{"formula": "methylated amorphous SiO2 with 2.8 × 10¹⁴ Si-CH3/cm² and 1.4 × 10¹⁴ OH/cm² (SiOCH model)", "case": "reaction C-H* + RuO4 → C-(RuO4·H)* at a full inhibitor layer of (dimethylamino)dimethyl(octyl)silane (bound by SiMe2(nOct)(NMe2) + H* → SiC10H23* + C2H7N; 0.7 per nm²), slab cell with a surface area of 1.45 nm²", "xc": "r²SCAN+rVV10", "remark": "an unconfirmed saddle; one patch of a glass that a learned potential made; the slab may have a lower form", "Bader charge of the reacting C atom at the transition state [e]": -0.86, "Bader charge of the reacting H atom at the transition state [e]": 0.44}
{"formula": "bare Cu(111) surface", "case": "reaction [C4H9O3P]H* + RuO4 → [C4H9O3P]ORuO2(OH)* at a full inhibitor layer of butylphosphonic acid (bound by BuPO3H2 → PC4H10O3* + ½ H2; 5.4 per nm²), slab cell with a surface area of 1.48 nm²", "xc": "r²SCAN+rVV10", "Bader charge of the reacting C atom at the transition state [e]": -0.07, "Bader charge of the reacting H atom at the transition state [e]": 0.41}
{"formula": "bare W(110) surface", "case": "reaction Ru(EtCp)2 → C14H17Ru* + H* (by C-H scission; Ru(EtCp)2 = bis(ethylcyclopentadienyl)ruthenium) at a full inhibitor layer of aniline (bound by aniline → C6H6N* + ½ H2; 2.0 per nm²), slab cell with a surface area of 1.48 nm²", "xc": "r²SCAN+rVV10", "Bader charge of the reacting C atom at the transition state [e]": -0.31, "Bader charge of the reacting H atom at the transition state [e]": -0.05}
{"formula": "otherwise H-terminated 4H-SiC(000-1)", "case": "reaction SiH2(g) + CH3* → CH2(SiH3)* (insertion in a surface bond) at a surface C atom, neighbouring C capped by H, 0.98 nm² simulation cell", "xc": "r²SCAN+rVV10", "Bader charge of the reacting C atom at the transition state [e]": -0.17, "Bader charge of the reacting H atom at the transition state [e]": -0.49, "Bader charge of the reacting Si atom at the transition state [e]": 1.87}
{"formula": "bare Ru(0001)", "case": "reaction Ru(chd)(CO)3 → Ru(chd)(CO)2* + CO* (Ru(chd)(CO)3 = tricarbonyl(1,3-cyclohexadiene)ruthenium) at a full inhibitor layer of butanethiol (bound by BuSH → C4H9S* + ½ H2; 5.7 per nm²), less one molecule per cell,, 1.57 nm² cell", "xc": "r²SCAN+rVV10", "remark": "other bonds change too; the inhibitors move aside, over an unknown barrier", "Bader charge of the reacting C atom at the transition state [e]": 0.69}
{"formula": "bare Mo(110) surface", "case": "reaction Mo(PhEt)2 → C16H19Mo* + H* (by C-H scission; Mo(PhEt)2 = bis(ethylbenzene)molybdenum) at a full inhibitor layer of bis(dimethylamino)dimethylsilane (bound by SiMe2(NMe2)2 → SiC6H17N2* + ½ H2; 2.0 per nm²), slab cell with a surface area of 1.54 nm²", "xc": "r²SCAN+rVV10", "remark": "the inhibitors move aside, over an unknown barrier", "Bader charge of the reacting C atom at the transition state [e]": -0.21, "Bader charge of the reacting H atom at the transition state [e]": -0.20}
{"formula": "NH2/NH-terminated amorphous Si3N4 (4.3 NH2/nm², 4.3 NH/nm²)", "case": "reaction [C4H10O3Si]H* + RuO4 → [C4H10O3Si]ORuO2(OH)* at a full inhibitor layer of butyltrihydroxysilane (bound by Si(nBu)(OH)3 + NH2* → SiC4H11O3* + NH3; 3.4 per nm²), slab cell with a surface area of 1.16 nm²", "xc": "r²SCAN+rVV10", "remark": "one patch of a glass that a learned potential made; the slab has a lower form", "Bader charge of the reacting C atom at the transition state [e]": -0.84, "Bader charge of the reacting H atom at the transition state [e]": 0.40}